First-principles data

Calculations on VCoSi (space group Pnma) (under biaxial strain of +1% in the (001) plane, other dimensions fixed) with PET-OMAD-S (machine-learned potential) yield a strain energy per atom of 3.417 meV/atom and an avg. in-plane stress (+ = tension) of 4.593 GPa.
Calculations on Ba5As3H (space group P6_3/mcm) with DFT (LDA) (remark: doubtful: it includes the strain energy of another functional's geometry) yield an E_f of -1.20 eV per atom.
Calculations on Sc3Al2InN6 (space group P-1) (P-1 configuration, 43% heteroatomic pairs) with PBE0 (remark: doubtful: it includes the strain energy of another functional's geometry) yield an energy relative to the Cm ordering of -3.311 meV/atom.
Calculations on Zr2O3S (space group Pmm2) (-1% isotropic strain within the (001) plane) with PET-OMat-S (machine-learned potential) yield a volume of 16.8 Å³/atom.